Computed values

| Compound | Case | Functional | Remark | Transition level above valence band of monolayer WSe2 (+1/0) [eV] |
|---|---|---|---|---|
| an O vacancy near the interface of amorphous Al2O3 on monolayer WSe2 | 3.8 Å into the amorphous Al2O3 from interface 2, at a site bonded to 3 Al | r2SCAN+rVV10 | one site in one model; a metastable level in HSE06; a nearby site is lower; a lower state of another sort isn't counted; the same calculation in HSE06 missed its lab check | 1.14 |